Calculated properties

According to DFT (r2SCAN), SrMg2N2 [P-3m1] has an energy separation ΔE to the next valence band of 0.00 eV.